Computed values

compound	symmetry	system	functional	lowest Γ-point phonon frequency excluding acoustic modes (imaginary reported as negative) [cm^-1]
CdSn2Se2Te	P3m1	-1.5% biaxial strain in the (0001) plane	DFT (r2SCAN)	47.12